crystal, method, remark, result
elementary step MoO₂Br₂* + * → MoOBr₂* + O* on Mo(111), harmonic transition-state theory on optB88-vdW//rev-vdW-DF2, the same calculation in rev-vdW-DF2 missed its lab check on barriers; it probably has a faster way to split, "log10 of the forward rate constant in s⁻¹ (200 °C) 5.7; log10 of the forward rate constant in s⁻¹ (300 °C) 7.0; log10 of the forward rate constant in s⁻¹ (400 °C) 7.9; log10 of the backward rate constant in s⁻¹ (300 °C, per site at unit coverages) 6.6; log10 of the reaction probability per collision from the gas (300 °C) 0.0"
gas-phase dissociative electron attachment e⁻ + GaMe2(SiH3) → GaMe2⁻ + SiH3, PBE0-D3(BJ)//ωB97X-D3(BJ), not checked against measurements, thermochemical threshold energy at 0 K 2.00 eV